DFT results

Cs2ZrBr3I3 (R3m)
functional: r2SCAN
V/N: 42.0 A^3/atom

Ba2ZrSnO6 (P4/mmm), uniaxial strain ∥ [100]: +1%, transverse dimensions constant
functional: PBEsol
remark: doubtful
harmonic mean of the directional hole effective masses: 1.326 m_e